tetragonal TaNb2B2 in P4/mbm, +4.5% equibiaxial strain in (001)
functional: r²SCAN
volume per atom: 13.5 Å3/atom

monoclinic Ge2OF5 in C2/m
functional: GGA-PBEsol
volume per atom: 11.3 Å3/atom